Calculated properties

Formula	Space group	System	Theory	Remark	Result
nitrogen substituting for oxygen in amorphous indium gallium zinc oxide (In:Ga:Zn = 3:1:2)	-	at an O site originally bonded to In at 2.08 Å, In at 2.09 Å, In at 2.12 Å	HISS	a learned potential made the glass; not checked against measurements, and a related check on crystals missed; a single hole may be bound too weakly; one site in one model	effective correlation energy U 1.22 eV
pristine p(2×2)-reconstructed Si(100) with buckled dimers	-	surface Si atom (bonded to 4 Si; 1.5 Å below the surface's top heavy atom; one of 8 alike)	HSE06 ΔSCF on r²SCAN+rVV10 geometries	-	core-level Si 2p3/2 binding energy (from the vacuum level, calibrated to one measured line) 104.33 eV; core-level Si 2p3/2 binding-energy shift (relative to the substrate's own line) 0.04 eV
gaseous AgCp⁺	-	doublet, cation of: (cyclopentadienyl)silver	ωB97X-D3(BJ)	-	shortest Ag-C distance (center to ligand) 2.341 Å; longest Ag-C distance (center to ligand) 3.443 Å
SiC	P63mc	P on Si's site at the C core of the basal 90° Shockley partial, 4H polytype, Burgers vector 1/3⟨1-100⟩, line along ⟨11-20⟩, glide plane (0001), core structure: glide set, with the double-period reconstruction, one defect per 12.3 Å of line	r²SCAN	not checked against measurements	transition level above the bulk valence band (+1/-1, at the core) 2.11 eV
amorphous WO3 with 4.1 × 10¹⁴ OH/cm² (model of W native oxide)	-	reaction O-[C5H13O2Si]* + Hf(NMe2)4 → O-Hf(NMe2)3* + [C5H13O2Si]NMe2 (Hf(NMe2)4 = tetrakis(dimethylamido)hafnium) at a full inhibitor layer of trimethoxy(propyl)silane (bound by Si(nPr)(OMe)3 + H* → SiC5H13O2* + CH4O; 2.0 per nm²), less one molecule per cell,, 1.46 nm² cell	rev-vdW-DF2//r²SCAN+rVV10	not checked against measurements; one patch of a glass that a learned potential made; the separated products may be too high	reaction energy (from the separated reactants to the separated products) -0.40 eV
lone Ru adatom on two epitaxial Ni monolayers strained to the in-plane lattice of the underlying Co(0001)	-	-	transition-state theory on r²SCAN+rVV10 with RPBE's prefactor	not checked against measurements; the added element's arrangement is assumed; only a scale, as the barrier is under 3 kT	rate per path of hopping in the easiest direction (100 °C) 1.7e+11 s⁻¹; rate per path of hopping in the easiest direction (250 °C) 3.5e+11 s⁻¹; rate per path of hopping in the easiest direction (400 °C) 5.3e+11 s⁻¹
substitutional Ir on the Nb site in amorphous NbN	-	mean over sites	r²SCAN	not checked against measurements; a learned potential made the glass	substitution energy (against bulk Ir and bulk Nb) 2.55 eV
IrH(PF3)2* → Ir(PF3)2* + H* on Ir(111)	-	-	optB88-vdW//rev-vdW-DF2	the same calculation in rev-vdW-DF2 missed its lab check	activation barrier from the adsorbed reactant 0.12 eV
low-density a-InGaZnO4 (ρ = 4.75 g/cm³)	-	O atom (bonded to 3 In; 3.84 Å from the defect) at interstitial H (charge +1; as a hydroxyl; nearest metals Ga at 2.6 Å, In at 2.8 Å, Ga at 2.9 Å, Zn at 3.0 Å and Zn at 3.4 Å)	HSE06 on r²SCAN geometries	such values missed their lab check; a learned potential made the glass	quadrupole coupling C_Q of ¹⁷O 5.78 MHz
bond-breaking step that turns adsorbed SiH2F2 into adsorbed SiH2F plus fluorine adatom on Co/Si-terminated CoSi(100)	-	-	rev-vdW-DF2	this method missed its lab check; it probably has a faster way to split	activation barrier from the adsorbed reactant 0.47 eV; energy of the transition state relative to the gas-phase reactant -0.74 eV
a-InZnO (In:Zn = 1:3)	-	Zn atom (bonded to 4 O; 3.25 Å from the defect) at an O vacancy holding two H (charge 0; as two H on metals; the missing O was bonded to 1 In and 3 Zn; nearest metals Zn at 2.1 Å, Zn at 2.1 Å, Zn at 2.3 Å, In at 2.3 Å and Zn at 3.2 Å)	HSE06 on r²SCAN geometries	such values missed their lab check; a learned potential made the glass	quadrupole coupling C_Q of ⁶⁷Zn 17.4 MHz
W(NtBu)2(NMe2)2 adsorbed on Mo(110), with half a layer of O in threefold hollows (2×1)	-	coverage 0.55 per nm², intact	rev-vdW-DF2	not checked against measurements	adsorption energy (negative if bound) -1.94 eV
anatase-phase TiO2 with 1 Ti replaced by Be and 2 O replaced by F in a cell of 16 formula units	-	lowest arrangement found, stress-free, space group P1, the ideal anatase cell's axes a ≤ b	LDA	the same calculation in PBEsol on the r2SCAN+rVV10 structure missed its lab check	optical permittivity along a 6.43; optical permittivity along b 6.52; optical permittivity along c 5.80
gaseous Mo(NtBu)(NH2)2	-	name: diamido(tert-butylimido)molybdenum	B2GP-PLYP-D3(BJ)//ωB97X-D3(BJ)	not checked against measurements; a ground state's spin is unsure	vertical ionization energy 6.04 eV; adiabatic ionization energy 5.99 eV; adiabatic electron affinity 0.67 eV
added oxygen atom in amorphous Ir45Ta55	-	in one cell, at the highest saddle of the easiest endless path, with nearby atoms Ta 1.98, Ir 2.00, Ta 2.07, Ta 2.41 Å away, without zero-point energy	PBEsol on rescaled r²SCAN geometries	not checked against measurements; for H in metallic glasses such barriers are mostly above the measured ones; a learned potential made the glass	activation energy of permeation (per atom, from triplet O2 gas) -1.63 eV; activation energy of diffusion 1.58 eV
wurtzite GaN	P63mc	vacancy of Ga, in its lowest form at each charge	r²SCAN	the spin is unsure; not checked against measurements	relaxation volume (charge 0) 2.6 Å³; slope of the formation energy with tensile biaxial strain in the (001) plane (charge 0) -46 meV/%; slope of the formation energy with tensile strain under uniaxial stress along [100] (charge 0) -16 meV/%
HfZrO4 (hafnium zirconium oxide)	#7	H interstitial defect paired with a H interstitial defect, polar orthorhombic phase, Hf and Zr in alternate (001) planes, charge -1, spin 1/2, about C1 symmetry, nucleus: Hf with 7 O at 2.06 to 2.24 Å, 6.36 Å from the atom with the most spin, mean of 2 alike	HSE06	this charge is never the stable one	net spin on the atom (in its Voronoi cell) 0.008 electrons; net d spin on the atom (in its PAW sphere) 0.006 electrons
wurtzite ZnO	P63mc	In on Zn's site next to a vacancy of Zn, charge +1, spin 1, about Cs symmetry, nucleus: In with 4 O at 1.99 to 2.14 Å, part of the defect, 4.57 Å from the atom with the most spin	PBEsol on HSE06 geometries	the isotropic part lacks core polarization	isotropic ¹¹⁵In hyperfine coupling a -9.81 MHz; axial ¹¹⁵In hyperfine coupling b (A∥ = a + 2b) 0.39 MHz
methylated amorphous SiO2 (a model of SiOCH), with 2.8 Si-CH3 and 1.4 OH per nm²	-	reaction O-H* + Ru(EtCp)2 → O-Ru(EtCp)* + EtCpH (Ru(EtCp)2 = bis(ethylcyclopentadienyl)ruthenium) at a full inhibitor layer of butyltrihydroxysilane (bound by Si(nBu)(OH)3 → SiC4H11O3* + H*; 2.8 per nm²), less one molecule per cell,, 1.45 nm² cell	ωB97M-V//r²SCAN+rVV10	not checked against measurements; one patch of a glass that a learned potential made; the slab may have a lower form	transition-state energy (relative to the separated reactants) 1.97 eV; activation barrier (from the adsorbed state) 3.00 eV; shift of the transition-state energy by the inhibitor (inhibited less uninhibited surface, each at its best site) 0.53 eV; reaction energy (from the separated reactants to the adsorbed products) 1.01 eV; reaction energy (from the separated reactants to the separated products) 1.99 eV
beryllium–vanadium neutral-atom pair in isolation	-	lowest electronic state found, the interaction energy over the bare nuclei's repulsion	scalar-relativistic r²SCAN	not checked against measurements; r2SCAN's free V atom has a configuration that isn't the lowest in CCSD(T)	screening function (2 Å apart) -0.00103
Co(CO)3(NO)/Si-terminated CoSi2(111) with an O precoverage of 2.7 nm⁻²	-	1.12 nm² cell	rev-vdW-DF2	the surface itself rearranges	longest Co-C bond length within the adsorbate 1.80 Å; C-O bond length within the adsorbate 1.15 Å; Co-N bond length within the adsorbate 1.66 Å; N-O bond length within the adsorbate 1.16 Å
O-deficient t-ZrO2 (P42/nmc) with 3.12% of O sites vacant and uncompensated	-	clamped to the polar phase's (001) plane at -2% biaxial strain, in its own lowest orientation, Zr32O62 cell	PBEsol	the same calculation in r2SCAN+rVV10 missed its lab check	mean static permittivity (at fixed strain) 42.6; static permittivity normal to the film (at fixed strain, with its fourfold axis in the film's plane) 57.6; lowest principal static permittivity (at fixed strain) 20.1; middle principal static permittivity (at fixed strain) 49.8; highest principal static permittivity (at fixed strain) 57.8
gold–mercury neutral-atom pair in isolation	-	lowest electronic state found, classical scattering by the repulsive part of the potential, Au striking Hg at rest, by laboratory energy	scalar-relativistic r²SCAN	not checked against measurements	nuclear stopping cross section (at 198 eV) 606 eV Å²; nuclear stopping cross section (at 595 eV) 1210 eV Å²; nuclear stopping cross section (at 1982 eV) 2360 eV Å²; nuclear stopping cross section (at 5946 eV) 4100 eV Å²
Mo3Al	Pm-3n	free-standing 0.68 nm thick (100) film, 5 atomic layers, both faces Al/Mo-terminated	RPBE on rescaled r²SCAN geometries	not checked against measurements	excess energy over the bulk crystal (0 K, surplus atoms referred to Al metal) 0.669 eV/atom; excess energy per nominal surface area (0 K, surplus atoms referred to Al metal) 2.37 J/m²